| crystal | space group | system | functional | remark | result |
|---|---|---|---|---|---|
| reaction SiH3N(CH3)2* → N(CH3)2* + SiH3* on Si-terminated C54-TiSi2(111) precovered with 3.7 N(CH3)2 per nm² | - | in-plane cell area 1.36 nm² | harmonic transition-state theory on optB88-vdW//rev-vdW-DF2 | the same calculation in rev-vdW-DF2 missed its lab check on clean surfaces' barriers; an adsorbed state may be short-lived; it may split as it lands; the layer rearranges into a higher form than its reference, and a lower one may exist; the barrier may be far too high, as the top wasn't joined to the reactant; no saddle, as the path falls straight to the products; may be too fast, as any rise to the separated fragments isn't counted | decadic logarithm of the forward rate coefficient in s⁻¹ at 200 °C -1.9; decadic logarithm of the forward rate coefficient in s⁻¹ at 300 °C 0.1; decadic logarithm of the forward rate coefficient in s⁻¹ at 400 °C 1.5 |
| ligand substitution in aqueous medium ([Ru(OH)$_{4}$(H$_{2}$O)$_{2}$] + C$_{6}$H$_{8}$O$_{7}$ ⇄ [Ru(C$_{6}$H$_{5}$O$_{7}$)(OH)(H$_{2}$O)$_{2}$] + 3 H$_{2}$O) | - | ligand, in any protonation state: citrate | r2SCAN-D4/SMD//B3LYP-D4 with 12 explicit outer waters | not checked against measurements, and ωB97M-V/SMD's mean absolute error on binding constants is 2.5 log units | decimal logarithm of the equilibrium constant K at 25 °C 8.0 |
| diamond cubic Si | Fd-3m | In on Si's site next to interstitial Co, charge 0, spin 1, about C3v symmetry, nucleus: Si with 4 Si at 2.35 to 2.36 Å, 4.52 Å from the atom with the most spin, mean of 3 alike | PBEsol on HSE06 geometries | - | atomic spin population (Voronoi partitioning) 0.007 electrons |
| Q³ α-cristobalite SiO$_{2}$(101) surface (4.9 SiOH nm⁻²) | - | band of the O-H stretch of weakly hydrogen-bonded OH bonded to Si (the higher in wavenumber of 2 such; one mode per cell) at the reacting site after the step O-MoOCl3* + NH3 → O-MoOCl2(NH2)* + HCl (earlier: MoOCl4 binds at O-H and loses Cl as HCl), in-plane cell area of 1.6 nm² | PBEsol | not checked against measurements; the product may have lower forms | IR intensity per cell with the field normal to the surface 1.5 km/mol |
| sapphire (Al$_{2}$O$_{3}$) | - | complex formed by carbon incorporated on the oxygen sublattice and gallium incorporated on the aluminum sublattice, charge 0, spin 1, about C1 symmetry, nucleus: Al with 5 O at 1.82 to 2.05 Å and 1 C at 2.13 Å, 2.13 Å from the atom with the most spin | r2SCAN on HSE06 geometries | the isotropic part lacks core polarization | a$_{iso}$(²⁷Al) 30.3 MHz; ²⁷Al anisotropic hyperfine constant b (A∥ = a + 2b) 6.07 MHz |
| amorphous In-Ga-Zn-O (In:Ga:Zn = 1:3:2) | - | O atom (bonded to 1 In and 2 Ga; 3.55 Å from the defect) at an O vacancy (charge +2; the missing O was bonded to 3 Ga; nearest metals Ga at 1.9 Å, Ga at 2.1 Å, Ga at 2.4 Å, Ga at 3.3 Å and Ga at 3.3 Å) | HSE06 on r2SCAN geometries | such values missed their lab check; a learned potential made the glass; includes a lasting rearrangement of the glass | ¹⁷O quadrupole coupling constant (C_Q) 5.26 MHz |
| Si(CH$_{3}$)(OC(CH$_{3}$)(CHC(CH$_{3}$)(O)))/Pt(111) adsorption system | - | - | rev-vdW-DF2 | - | d$_{min}$(Si–Pt), adsorbate Si to surface Pt 2.32 Å; d$_{min}$(C–Pt), adsorbate C to surface Pt 2.11 Å; d$_{min}$(O–Pt), adsorbate O to surface Pt 2.20 Å; C–Si bond distance in the adsorbate 1.87 Å; Si–O bond distance in the adsorbate 1.67 Å; d$_{max}$(O-C) within the adsorbate 1.41 Å |
| diamond(111) with one H on each top C atom | - | etch step (*C)3CH + H2O(g) → (*C)2CH(OH) + *CH (H2O breaking the C-C back bond), simulation cell of 0.88 nm² | r2SCAN+rVV10 | charges from the smooth valence density | Bader charge Q$_{B}$ (reacting O, TS) -1.07 e; Bader charge Q$_{B}$ (reacting H, TS) 0.02 e |